Simulation summary

1. Sc₃Rh₄Ge (P4/mmm, #123): r²SCAN interband ε_2 at 0.5 eV 42, interband ε_2 at 0.75 eV 31, interband ε_2 at 1 eV 37, interband ε_2 at 1.25 eV 33, interband ε_2 at 1.5 eV 22, interband ε_2 at 2 eV 13
2. Ta₃Mo (Immm, #71): r²SCAN interband ε_2 at 3 eV 19, interband ε_2 at 5 eV 16
3. NbNi₄Zn₅ (P4/mmm, #123): r²SCAN interband ε_2 at 0.5 eV 78, interband ε_2 at 0.75 eV 59, interband ε_2 at 1 eV 35, interband ε_2 at 1.25 eV 27, interband ε_2 at 1.5 eV 22, interband ε_2 at 2 eV 14
4. pyrite-type Ir₃Te₈ (R-3, #148): r2SCAN+rVV10 interband ε_2 at 0.5 eV 1.2, interband ε_2 at 0.75 eV 4.0, interband ε_2 at 1 eV 10, interband ε_2 at 1.25 eV 11, interband ε_2 at 1.5 eV 15, interband ε_2 at 2 eV 19